First-principles data

Mo$_{4}$Co$_{3}$Ni$_{3}$ in P3m1 was studied in N12, where its mean density of states in a window of roughly ±0.2 eV centred on E$_{F}$ equals 1.161 states/eV per atom, its degree of spin polarisation around E$_{F}$ equals -33.90 % and its largest on-site spin moment equals 1.650 μB.

Ta5Ag3 in Cmm2 was studied in r²SCAN, where its mean density of states in a window of roughly ±0.2 eV centred on E$_{F}$ equals 0.839 states/eV per atom.

ZrOsCoGa in F$\bar{4}$3m (at the lattice parameters of ZrFeCoGa) was studied in PBEsol, where its mean density of states in a window of roughly ±0.2 eV centred on E$_{F}$ equals 0.224 states/eV per atom, its ⟨v$_{F}$⟩ equals 2.752 10⁵ m/s, its G$_{VRH}$ equals 111.1 GPa, its modulus of elasticity (Hill average) equals 298.6 GPa, its elastic stiffness c11 equals 436.8 GPa and its elastic stiffness c12 equals 257.5 GPa.

Within optB86b-vdW+SOC, SrFe$_{2}$Se$_{6}$ in P$\bar{3}$1m is found to have a mean density of states in a window of roughly ±0.2 eV centred on E$_{F}$ of 0.787 states/eV per atom, a largest on-site spin moment of 0.835 μB and a max. abs. orbital moment on a single atom of 0.064 μB.

Within TPSS, Ti$_{2}$GeN in P6$_{3}$/mmc (+4.5% [0001]/[1$\bar{1}$00] shear strain) is found to have a mean density of states in a window of roughly ±0.2 eV centred on E$_{F}$ of 0.533 states/eV per atom.

Co$_{3}$N$_{2}$ in I4/mmm was studied in r²SCAN, where its mean density of states in a window of roughly ±0.2 eV centred on E$_{F}$ equals 0.169 states/eV per atom, its degree of spin polarisation around E$_{F}$ equals 23.61 % and its largest on-site spin moment equals 1.205 μB.

Within r²SCAN, Pd$_{7}$Ge in Fm$\bar{3}$m (under biaxial strain of +2.4% in the (001) plane, other dimensions fixed) is found to have a mean density of states in a window of roughly ±0.2 eV centred on E$_{F}$ of 1.294 states/eV per atom, an E$_{strained}$ − E$_{unstrained}$ of 18.52 meV atom⁻¹ and a mean biaxial stress (tension positive) of 7.806 GPa.

Hf$_{2}$CoAl$_{3}$ in Cmmm was studied in LDA, where its mean density of states in a window of roughly ±0.2 eV centred on E$_{F}$ equals 0.741 states/eV per atom.

Within MS0, chromium monosulfide (CrS) in P6$_{3}$/mmc (at the lattice parameters of CrSe) is found to have a mean density of states in a window of roughly ±0.2 eV centred on E$_{F}$ of 0.456 states/eV per atom, a degree of spin polarisation around E$_{F}$ of 100 % and a largest on-site spin moment of 3.860 μB. In the lab, unstrained CrS (monoclinic, C2/c) shows an ordered moment of 3.4 μB (for Cr, neutron diffraction).

MnP-type WP in Pnma was studied in vdW-DF-cx, where its mean density of states in a window of roughly ±0.2 eV centred on E$_{F}$ equals 0.401 states/eV per atom.

Within SCAN, Ir4NiCu in P3m1 is found to have a mean density of states in a window of roughly ±0.2 eV centred on E$_{F}$ of 1.136 states/eV per atom.

Within r²SCAN, chromium(III) hydride (CrH$_{3}$) in Pm$\bar{3}$m is found to have a mean density of states in a window of roughly ±0.2 eV centred on E$_{F}$ of 0.166 states/eV per atom, a ⟨v$_{F}$⟩ of 4.784 10⁵ m/s, a degree of spin polarisation around E$_{F}$ of -42.37 %, a G$_{VRH}$ of 124.4 GPa, a modulus of elasticity (Hill average) of 288.9 GPa and an elastic stiffness c11 of 344.9 GPa.

Within HSE06, CsMg$_{2}$Cu$_{2}$As$_{3}$ in Pmmm (under 1.5 GPa pressure) is found to have a mean density of states in a window of roughly ±0.2 eV centred on E$_{F}$ of 0.287 states/eV per atom.

CrFe3Se4 in P-43m was studied in PBEsol (remark: doubtful), where its mean density of states in a window of roughly ±0.2 eV centred on E$_{F}$ equals 1.053 states/eV per atom, its degree of spin polarisation around E$_{F}$ equals -69.69 % and its largest on-site spin moment equals 2.562 μB.

TiMoReSe6 in Cm (-3.6% biaxial strain in the (010) plane, other dimensions held) was studied in r²SCAN+rVV10, where its mean density of states in a window of roughly ±0.2 eV centred on E$_{F}$ equals 0.235 states/eV per atom, its E$_{strained}$ − E$_{unstrained}$ equals 23.85 meV atom⁻¹ and its mean biaxial stress (tension positive) equals -5.430 GPa.

Within optB88-vdW, Co2NiCuAl4 in Pmm2 is found to have a mean density of states in a window of roughly ±0.2 eV centred on E$_{F}$ of 0.384 states/eV per atom.

Sc5Ag4Zn in P4/mmm was studied in HSEsol, where its mean density of states in a window of roughly ±0.2 eV centred on E$_{F}$ equals 0.576 states/eV per atom.

Within r²SCAN, V$_{5}$NiSi$_{2}$ in P$\bar{4}$m2 is found to have a mean density of states in a window of roughly ±0.2 eV centred on E$_{F}$ of 1.032 states/eV per atom.

WTlCl$_{6}$ in F$\bar{4}$3m was studied in vdW-DF3-opt1, where its mean density of states in a window of roughly ±0.2 eV centred on E$_{F}$ equals 0.937 states/eV per atom.

Ta$_{5}$Pb$_{2}$C$_{3}$ in R$\bar{3}$m was studied in SG4, where its mean density of states in a window of roughly ±0.2 eV centred on E$_{F}$ equals 0.470 states/eV per atom.

Within r²SCAN, Au2AgCo2Zn2 in C2/m is found to have a mean density of states in a window of roughly ±0.2 eV centred on E$_{F}$ of 0.476 states/eV per atom, a degree of spin polarisation around E$_{F}$ of -41.94 %, a G$_{VRH}$ of 38.94 GPa, a modulus of elasticity (Hill average) of 106.6 GPa, a largest on-site spin moment of 1.868 μB and a Poisson's ratio (Voigt–Reuss–Hill average) of 0.368.

Within rev-vdW-DF2, MoS2 in R-3m (on the lattice of NbS2) is found to have a mean density of states in a window of roughly ±0.2 eV centred on E$_{F}$ of 0.483 states/eV per atom and a ⟨v$_{F}$⟩ of 3.179 10⁵ m/s.

HfNi2Si2 in I4/mmm (+0.75% uniaxial strain along [100]) was studied in LAK, where its mean density of states in a window of roughly ±0.2 eV centred on E$_{F}$ equals 0.487 states/eV per atom.

Within HSE06, Hg$_{2}$ZnSb$_{2}$ in P3m1 is found to have a mean density of states in a window of roughly ±0.2 eV centred on E$_{F}$ of 0.310 states/eV per atom.